compound; case; functional; remark; result
the reaction Si2H6* + Br* → SiH3SiH2* + HBr* on Si-terminated tetragonal MoSi2(112) precovered with 6.5 Br per nm²; 1.24 nm² cell; harmonic transition-state theory on RPBE//rev-vdW-DF2; "the surface itself rearranges; the layer has a lower arrangement that the search missed; the barrier may be too high, as the path starts above the reactants' lowest state; the layer rearranges into a higher form than its reference, and a lower one may exist"; "log10 of the forward rate constant in site⁻¹ s⁻¹ at 200 °C and unit coverages -16.7; log10 of the forward rate constant in site⁻¹ s⁻¹ at 300 °C and unit coverages -11.7; log10 of the forward rate constant in site⁻¹ s⁻¹ at 400 °C and unit coverages -8.1"
the reaction CH3F* → CH3* + F* on Hf/N-terminated HfN(100); -; harmonic transition-state theory on r2SCAN+rVV10//rev-vdW-DF2; "the same calculation in rev-vdW-DF2 missed its lab check on barriers; a structure isn't fully relaxed"; "log10 of the forward rate coefficient in s⁻¹ at 200 °C 10.7; log10 of the forward rate coefficient in s⁻¹ at 300 °C 11.2; log10 of the forward rate coefficient in s⁻¹ at 400 °C 11.5; 300 °C reverse rate constant per site at unit coverages, log10(k/s⁻¹) -20.9; log10 of the reactive sticking coefficient at 300 °C 0.0"
the reaction BH3* → BH2* + H* on Ru(0001) precovered with 3.1 Me-amd per nm²; 1.59 nm² cell, Me-amd: N,N'-dimethylacetamidinate; harmonic transition-state theory on r2SCAN+rVV10//rev-vdW-DF2; the same calculation in rev-vdW-DF2 missed its lab check on clean surfaces' barriers; "log10 of the forward rate coefficient in s⁻¹ at 200 °C 11.9; log10 of the forward rate coefficient in s⁻¹ at 300 °C 12.2; log10 of the forward rate coefficient in s⁻¹ at 400 °C 12.4; 300 °C reverse rate constant per site at unit coverages, log10(k/s⁻¹) 11.2"
dissociation of adsorbed CHC(O)CHC(O)O into adsorbed CC(O)CHC(O)O and H on Pt(111); -; harmonic transition-state theory on rev-vdW-DF2; this method missed its lab check on barriers; "log10 of the forward rate coefficient in s⁻¹ at 200 °C 4.8; log10 of the forward rate coefficient in s⁻¹ at 300 °C 6.2; log10 of the forward rate coefficient in s⁻¹ at 400 °C 7.3; 300 °C reverse rate constant per site at unit coverages, log10(k/s⁻¹) 5.2"
surface reaction CH₃CH₂I* → CH₃CHI* + H* on the (111) face of rhodium at an initial methylcyclopentadienyl (MeCp) coverage of 1.9 nm⁻²; simulation cell of 1.57 nm² in the surface plane; harmonic transition-state theory on optB88-vdW//rev-vdW-DF2; "the same calculation in rev-vdW-DF2 missed its lab check on clean surfaces' barriers; only an estimate, as no saddle converged; further bonds break past the saddle"; "log10 of the forward rate coefficient in s⁻¹ at 200 °C 6.0; log10 of the forward rate coefficient in s⁻¹ at 300 °C 7.1; log10 of the forward rate coefficient in s⁻¹ at 400 °C 7.8"
NH₃(ads) → NH₂(ads) + H(ads) on Me-amd-precovered (2.5 nm⁻²) Ir(111); 1.61 nm² cell, Me-amd: N,N'-dimethylacetamidinate; harmonic transition-state theory on RPBE//rev-vdW-DF2; -; "log10 of the forward rate coefficient in s⁻¹ at 200 °C 3.4; log10 of the forward rate coefficient in s⁻¹ at 300 °C 5.1; log10 of the forward rate coefficient in s⁻¹ at 400 °C 6.3; 300 °C reverse rate constant per site at unit coverages, log10(k/s⁻¹) 6.1"
reaction SiH2I2* → SiH2I* + I* on Si-terminated MnP-type RhSi(011) (axes b < a < c) precovered with 4.4 CH2CHCH2 per nm²; simulation cell of 1.58 nm² in the surface plane; harmonic transition-state theory on r2SCAN+rVV10//rev-vdW-DF2; "the same calculation in rev-vdW-DF2 missed its lab check on clean surfaces' barriers; the layer rearranges into a higher form than its reference, and a lower one may exist; a lower path may have been missed; the saddle is mainly another motion than the bond's breaking"; "log10 of the forward rate coefficient in s⁻¹ at 200 °C -7.3; log10 of the forward rate coefficient in s⁻¹ at 300 °C -3.9; log10 of the forward rate coefficient in s⁻¹ at 400 °C -1.5; 300 °C reverse rate constant per site at unit coverages, log10(k/s⁻¹) -7.9; decadic logarithm of the reactive sticking coefficient at 300 °C in the absence of blocking by the layer -16.6"
TiCl* → Ti* + Cl* on Al-terminated Al₃Ti(110) with 5.7 Al(CH₃)/nm² precoverage; simulation cell of 1.4 nm² in the surface plane; harmonic transition-state theory on optB88-vdW//rev-vdW-DF2; "the same calculation in rev-vdW-DF2 missed its lab check on clean surfaces' barriers; the layer has a lower arrangement that the search missed; the search may have missed a lower arrangement of the layer; no saddle, and the path may rise further"; "log10 of the forward rate coefficient in s⁻¹ at 200 °C 1.9; log10 of the forward rate coefficient in s⁻¹ at 300 °C 3.7; log10 of the forward rate coefficient in s⁻¹ at 400 °C 5.1"
the reaction CH3CHCH2* → CH2CHCH2* + H* on Al/Co-terminated CoAl(110) precovered with 6.6 AlCl per nm²; 0.91 nm² cell; harmonic transition-state theory on RPBE//rev-vdW-DF2; "the layer rearranges into a higher form than its reference, and a lower one may exist; the reactant is unbound in this method, so this means little"; "log10 of the forward rate coefficient in s⁻¹ at 200 °C -0.3; log10 of the forward rate coefficient in s⁻¹ at 300 °C 2.0; log10 of the forward rate coefficient in s⁻¹ at 400 °C 3.7"
reaction Zr(cyclo[CCHCHCHCH])(Cp)* → Zr(Cp)* + cyclo[CCHCHCHCH]* on Al-terminated D023-ZrAl3(110); -; harmonic transition-state theory on optB88-vdW//rev-vdW-DF2; "the same calculation in rev-vdW-DF2 missed its lab check on barriers; an adsorbate's ring lies on the surface, and has nearly left its metal"; "log10 of the forward rate coefficient in s⁻¹ at 200 °C 3.7; log10 of the forward rate coefficient in s⁻¹ at 300 °C 5.4; log10 of the forward rate coefficient in s⁻¹ at 400 °C 6.6"
the reaction AlH(CH3)Cl* → AlHCl* + CH3* on Al/Ru-terminated RuAl(110); -; harmonic transition-state theory on r2SCAN+rVV10//rev-vdW-DF2; "the same calculation in rev-vdW-DF2 missed its lab check on barriers; only an estimate, as no saddle converged; the slab's lower magnetic state isn't used"; "log10 of the forward rate coefficient in s⁻¹ at 200 °C 9.8; log10 of the forward rate coefficient in s⁻¹ at 300 °C 10.2; log10 of the forward rate coefficient in s⁻¹ at 400 °C 10.4; 300 °C reverse rate constant per site at unit coverages, log10(k/s⁻¹) 8.5; log10 of the reactive sticking coefficient at 300 °C 0.0"
the reaction SiH2Cl* → SiHCl* + H* on Sc/Si-terminated ScSi(010) (axes c < a < b); -; harmonic transition-state theory on r2SCAN+rVV10//rev-vdW-DF2; "the same calculation in rev-vdW-DF2 missed its lab check on barriers; the barrier may be far too high, as the top wasn't joined to the reactant; no saddle, as the path falls straight to the products"; "log10 of the forward rate coefficient in s⁻¹ at 200 °C 8.0; log10 of the forward rate coefficient in s⁻¹ at 300 °C 8.8; log10 of the forward rate coefficient in s⁻¹ at 400 °C 9.3"